crystal & case & functional & remark & result \\
\hline
the transition state for diffusion of O into the Si/Ti-terminated C54-TiSi2(131) surface & axes a < b < c, the most weakly bound atom of an adsorbed layer of 9.5 O atoms/nm² (7 per cell), with the others left on the surface, between its most stable site on the surface and that up to 2.15 Å deep & rev-vdW-DF2 & - & height of O above the clean surface's top atoms -0.10 Å; distance from O to the nearest Si 1.73 Å; distance from O to the nearest Ti 2.24 Å; distance from O to the nearest other O of the layer 2.39 Å; Bader charge of O -1.56 e \\
saddle point for O migration into the Pd(111) surface & most weakly bound O adatom at a coverage of 15.1 atoms/nm² (9 per cell), the rest remaining adsorbed, between its most stable surface site and its most stable subsurface site within 2.15 Å of the surface & rev-vdW-DF2 & the highest saddle may be that of a move along the surface; the saddle leads to a state with a displaced host atom & height of O above the clean surface's top atoms 1.15 Å; distance from O to the nearest Pd 1.97 Å; distance from O to the nearest other O of the layer 2.69 Å; Bader charge of O -0.58 e \\
subsurface interstitial O under the Pt(111) surface & the most weakly bound atom of an adsorbed layer of 10.6 O atoms/nm² (5 per cell), with the others left on the surface, most stable site 2.15 to 4.3 Å deep & rev-vdW-DF2 & the layer reconstructs the surface, and other reconstructions may be lower; a whole plane shifted sideways, so it may depend on the slab's size; metastable, as a structure with a displaced host atom lies lower & height of O above the clean surface's top atoms -2.44 Å; distance from O to the nearest Pt 2.05 Å; distance from O to the nearest other O of the layer 4.41 Å; Bader charge of O -0.72 e \\
interstitial oxygen impurity just beneath the (100) face of iridium & O: 1.7 at./nm², strongest-binding site ≤ 2.15 Å deep & rev-vdW-DF2 & the real surface reconstructs, unlike this one & height of O above the clean surface's top atoms -0.47 Å; distance from O to the nearest Ir 2.04 Å; Bader charge of O -0.82 e \\